According to r2SCAN+rVV10, K₂Ni₃Se₄ (Fddd, #70) has a LTC in the direction of easiest heat flow at 300 K from the phonon Boltzmann equation at the r2SCAN level of 2.19 W/(m·K).